First-principles data

gaseous InO⁺ (in loosely held pieces, cation of: indium monoxide) was studied in ωB97M-V//ωB97X-D3(BJ), where its spin multiplicity of the ground state equals 3.